SevenNet-l3i5 (machine-learned potential) predicts that Ni$_{3}$MnO$_{4}$ (P2/m) ((001) plane strained biaxially by +2%) has a volume of 10.1 Å³/atom.